Calculated properties

We ran r2SCAN+rVV10 on silicon tetrafluoride (space group I-43m, No. 217) and found that its modulus of elasticity in shear is 6 GPa and its Young's modulus is 15 GPa.
We ran r2SCAN+U on zircon-type holmium chromate and found that its modulus of elasticity in shear is 53 GPa and its Young's modulus is 143 GPa.
We ran r2SCAN on FeS2Cl5 (space group P1) and found that its modulus of elasticity in shear is 2 GPa and its Young's modulus is 5 GPa.
We ran r2SCAN on Ba3WN4 (space group Pbca) and found that its modulus of elasticity in shear is 21 GPa and its Young's modulus is 56 GPa.